Simulation summary

MgAu₂F₈ in C2/m, -4.5% biaxial strain in the (001) plane, other dimensions held; r2SCAN+D3(BJ) (remark: without LO-TO splitting); maximum zone-center phonon frequency (no LO-TO splitting) 680 1/cm
MgYInCu in F-43m; DFT (PBEsol) (remark: without LO-TO splitting); maximum zone-center phonon frequency (no LO-TO splitting) 213 1/cm
FrCs3I4 in Cmmm, on the lattice of FrCs3Br4; PET-MAD-S 1.6 (machine-learned potential) (remark: without LO-TO splitting); maximum zone-center phonon frequency (no LO-TO splitting) 94 1/cm
RbCdSbBr₃Cl₃ in P1, +1.6% uniaxial strain along [100], other dimensions held; DFT (r2SCAN) (remark: without LO-TO splitting); maximum zone-center phonon frequency (no LO-TO splitting) 224 1/cm
ordered In₀.₂₅Ga₀.₇₅P₀.₂₅As₀.₇₅ in Amm2; SevenNet-0 (machine-learned potential) (remark: without LO-TO splitting); maximum zone-center phonon frequency (no LO-TO splitting) 302 1/cm
Zr2RuZn in P4/mmm; DFT (PBEsol) (remark: without LO-TO splitting); maximum zone-center phonon frequency (no LO-TO splitting) 227 1/cm
BiSAt in P21/m, +4.5% uniaxial strain along [100], other dimensions held; DFT-LDA (remark: without LO-TO splitting); maximum zone-center phonon frequency (no LO-TO splitting) 246 1/cm
As₄S₃O in P1, -1.5% biaxial strain in the (001) plane; PET-OMAD-S+D3(BJ) (machine-learned potential) (remark: without LO-TO splitting); maximum zone-center phonon frequency (no LO-TO splitting) 527 1/cm